formula  case  functional  remark  result
clean Si0.5Ge0.5(100)-p(2×2) with buckled dimers  surface Ge atom (bonded to 3 Si, and to Ga of the adsorbate; 0.3 Å below the adsorbate-free surface's top heavy atom) beside reacted GaMe3 (split into C2H6Ga (on Ge) and CH3 (on Si)), θ = 0.82 nm⁻²  r²SCAN ΔSCF on r²SCAN+rVV10 geometries  its lab check passed, but had no case like this; one random arrangement of the alloy; a 3p hole stands in for the 3d one; other products may be lower  Ge 3d5/2 binding energy (referenced to the vacuum level of the adsorbate-free surface, calibrated to one measured line) 33.81 eV; Ge 3d5/2 chemical shift referenced to the substrate's own Ge 3d5/2 line -0.10 eV; initial-state term of ΔEB(Ge 3d5/2) relative to the substrate line -0.17 eV; Ge 3d5/2 XPS shift due to final-state effects, measured from the substrate's own peak 0.07 eV
amorphous SiO2 with 4.1 OH per nm²  Ge atom (in Cl2Ge; bonded to 2 Cl, and to 2 O of the surface) of the adsorbed product of the step O-H* + O-GeCl3* → (O)2GeCl2* + HCl (earlier: GeCl4 binds at O-H and loses Cl as HCl), coverage 0.69 per nm²  HSE06 ΔSCF on r²SCAN+rVV10 geometries  its lab check passed, but had no case like this; one small patch, and a learned potential made the glass; the surface is metastable, as it has a lower form; a 3p hole stands in for the 3d one; the product may have lower forms  Ge 3d5/2 binding energy (referenced to the vacuum level of the adsorbate-free surface, calibrated to one measured line) 38.70 eV
bare Ge(100) in the p(2×2) buckled-dimer reconstruction  surface Ge atom (bonded to 3 Ge, and to C of the adsorbate; 0.4 Å below the adsorbate-free surface's top heavy atom) beside intact adsorbed dicobalt hexacarbonyl tert-butylacetylene, θ = 0.78 nm⁻²  PBEsol ΔSCF on r²SCAN+rVV10 geometries  its lab check passed, but had no case like this; partly dissociated, with a bond stretched by over 18%; a 3p hole stands in for the 3d one  Ge 3d5/2 binding energy (referenced to the vacuum level of the adsorbate-free surface, calibrated to one measured line) 33.69 eV; Ge 3d5/2 chemical shift referenced to the substrate's own Ge 3d5/2 line -0.13 eV